We ran PBEsol on trigonal Rb2PtC6N6 (P-31m) and found that its c13 is 13.45 GPa, its c33 is 17.28 GPa, its c44 is 9.53 GPa, its Voigt-Reuss-Hill Poisson ratio ν_VRH is 0.351, its longitudinal wave velocity of the polycrystalline aggregate is 2.942 km s⁻¹ and its polycrystalline transverse sound velocity is 1.411 km s⁻¹. When tetragonal ordered InP0.875Sb0.125 (P-4m2) is calculated with r2SCAN, the c13 is 50.14 GPa, the c33 is 92.10 GPa, the c44 is 42.89 GPa, the Voigt-Reuss-Hill Poisson ratio ν_VRH is 0.284, the theoretical Vickers hardness (Hv, empirical model) is 4.890 GPa and the longitudinal wave velocity of the polycrystalline aggregate is 4.698 km s⁻¹.